Calculated properties

crystal; symmetry; method; result
BaNi2P4; Fddd; r2SCAN; "interband ε2 (3 eV) 12; interband ε2 (5 eV) 7.5"
KBi3O4Br2; Amm2; HSE06; calculated band gap 3.28 eV